Computed values

| Crystal | Symmetry | Case | Method | Remark | Result |
|---|---|---|---|---|---|
| o-phase Hf0.5Zr0.5O2(100) on an amorphous SiO2 layer | - | Hf atom (bonded to 6 O at 1.96 to 2.82 Å and 1 H at 1.98 Å; bonded to the added H; 1.3 Å into the orthorhombic Hf0.5Zr0.5O2 from the interface) at an O vacancy with added H (charge +1; 0.4 Å into the orthorhombic Hf0.5Zr0.5O2 from the interface) in a stack | HSE06 hybrid DFT | one small model of the interface; the alloy is an ordered stand-in; includes a wider rearrangement of the stack | intrinsic-atomic-orbital (IAO) charge of Hf (ground state) 1.51 e |
| C | Fd-3m | Ge on C's site next to a vacancy of C, charge +1, spin 1/2, about C2h symmetry, nucleus: C with 4 C at 1.51 to 1.55 Å, 1.51 Å from the atom with the most spin, mean of 4 alike | HSE06 hybrid DFT | - | principal ¹³C hyperfine value (smallest in size) -3.82 MHz; principal ¹³C hyperfine value (middle in size) -8.93 MHz; principal ¹³C hyperfine value (largest in size) -9.26 MHz; core-polarization part of the isotropic ¹³C hyperfine coupling -0.66 MHz |
| Si(110) covered with hydrogen except at the reacting site | - | gain peak (mostly the antisymmetric deformation of CH3 bonded to Si) in the infrared difference spectrum (after less before, reacting groups only, field normal to the surface, 20 cm-1 line width) of the step SiH3CH3(g) → SiH3* + CH3* (at two bonded surface atoms (bare Si and bare Si)), A_cell = 1.3 nm² | r2SCAN+rVV10 | the product may have lower forms | harmonic wavenumber 1432 cm-1 |
| Be_Ta in a-Ni50Ta50 | - | site-averaged | r2SCAN meta-GGA | not checked against measurements; a learned potential made the glass; only 2 sites gave a value | substitution energy (against bulk Be and bulk Ta) -0.04 eV |
| amorphous indium zinc oxide with an atomic In:Zn ratio of 1:1 | - | O atom (bonded to 4 Zn at 1.92 to 2.01 Å), pristine structure from quench run 5 | HSE06 on r2SCAN geometries | such values missed their lab check; a learned potential made the glass | quadrupole coupling C_Q of ¹⁷O -2.78 MHz |
| amorphous In-Ga-Zn oxide (In:Ga:Zn = 2:1:3) | - | O atom (bonded to 2 In and 1 Ga; 3.91 Å from the defect) at interstitial H (charge -1; as a hydroxyl; nearest metals Zn at 2.3 Å, Zn at 2.4 Å, Zn at 2.5 Å, Zn at 2.6 Å and In at 2.8 Å) | HSE06 on r2SCAN geometries | such values missed their lab check; a learned potential made the glass; metals trap two of the electrons, and in HSE06 such forms are almost never as stable as charge +1; includes a lasting rearrangement of the glass | quadrupole coupling C_Q of ¹⁷O 4.69 MHz |
| gaseous Se(SiMe3) | - | name: (trimethylsilyl)selenium | binary-encounter-Bethe (BEB) theory on G0W0 levels//ωB97X-D3(BJ) | not checked against measurements | total electron-impact ionization cross section at 70 eV 17.7 Å²; total electron-impact ionization cross section at 100 eV 16.7 Å²; total electron-impact ionization cross section at 200 eV 12.6 Å²; total electron-impact ionization cross section at 500 eV 7.10 Å²; total electron-impact ionization cross section at 1000 eV 4.23 Å² |
| amorphous indium gallium oxide with an atomic In:Ga ratio of 3:1 | - | O atom (bonded to 2 In and 1 Ga; to 3 In and 1 Ga without the defect; 3.36 Å from the defect) at interstitial H (charge +1; as a hydroxyl; nearest metals In at 2.7 Å, In at 2.7 Å, In at 2.8 Å, In at 2.9 Å and In at 3.0 Å) | r2SCAN meta-GGA | not checked against measurements; a learned potential made the glass; includes a lasting rearrangement of the glass; without the cell's charged background, about 0.2 eV higher per unit of positive charge; with the core hole its sign may differ | initial-state O 1s binding-energy shift (relative to its element's mean in the defect-free film) -0.72 eV; initial-state O 1s binding-energy shift (relative to the same atom without the defect) -0.31 eV |
| rutile TiO2, clean (110) surface | - | ordered monolayer of the thiol C6H6S (R-SH → RS* + H*, R = phenyl, H* on a surface anion), surface density 5.23 molecules per nm², 2 in each cell | optB88-vdW on rev-vdW-DF2 geometries | this kind of calculation missed its lab check; sensitive to the slab's thickness; such changes were mostly too negative; not every molecule is bonded to the surface; protons moved, so the layer isn't quite the equation's product | change in work function on coating (the step in the vacuum level, with no band bending) -0.63 eV |
| the aqueous cleavage of the B-O bond of [BF3-OSiH3]⁻ (a cluster model of borosilicate glass) by OH⁻ | - | 3 further explicit waters, etchant at 1 mol/L, direct path with no adduct | LC-ωPBE-D3(BJ)/SMD//B3LYP-D4 | this method missed its lab check; continuum solvation is poor at so high a charge | Gibbs energy of the reactant complex relative to the separated reactants (25 °C) 39.5 kJ/mol; Gibbs energy of the transition state relative to the separated reactants (B-O forms, B-O breaks and H transfer, 25 °C) 210.3 kJ/mol; Gibbs energy of the product complex relative to the separated reactants (25 °C) 10.6 kJ/mol |
| CH3CH2OH on MeCp-covered Ru(0001) (MeCp coverage 1.9 nm⁻²) | - | lateral cell area: 1.59 nm² | r2SCAN+rVV10//rev-vdW-DF2 | the same calculation in rev-vdW-DF2 missed its lab check on clean surfaces; the clean surface's cell may differ in width | change in adsorption energy from the clean surface (positive if weaker) 0.11 eV |
| polar orthorhombic (Pca21) HfO2 with Gd on 12.5% of the cation sites and compensating vacancies on 3.12% of the O sites | - | uniform cation-plane-crossing switching path through Pbcm (oxygen crosses), (001) film, ε_biax = 0%, one quasirandom Hf28Gd4O62 cell | r2SCAN+rVV10 | - | mean travel of the anions relative to the cations 0.753 Å; effective charge of an anion over its travel -2.02 e |